Simulation summary

Calculations on a surface O atom (bonded to Ti; accepting an H bond from N, accepting 2 H bonds from O; 0.2 Å below the adsorbate-free surface's top heavy atom) beside reacted SiMe3(NEt2) (turned into C7H20NSi (with H from the slab, with no bond to the surface)) on hydroxylated (001) face of anatase-phase TiO$_2$ bearing 4.7 terminal OH groups per square nanometer (coverage 0.78 per nm²) with r2SCAN+rVV10 (remark: the real surface's full reconstruction is left out; other products may be lower) yield an O–Ti bond length of 1.72 Å, a smallest hydrogen–acceptor separation in hydrogen bonds donated to this atom by oxygen of 1.53 Å and an acceptor···H separation in the H bond accepted from N–H of 1.59 Å.